First-principles data

[r²SCAN+rVV10] Co1 Te2 Ti1 (space group No. 64): zz component of the Co electric-field-gradient tensor in its principal axis system = 5.51 ×10²¹ V/m², η of the EFG at Co = 0.05, abs(CQ) for Co = 55.9 MHz, position of the highest-frequency peak in the cobalt NQR spectrum = 12.0 MHz, zz component of the Ti electric-field-gradient tensor in its principal axis system = 4.61 ×10²¹ V/m², η of the EFG at Ti = 0.10